Simulation summary

Crystal & Symmetry & Method & Cell volume per atom [Å³/atom] \\
\hline
Ni3Sn-type lanthanum trialuminide & P6_3/mmc & revTPSS & 22 \\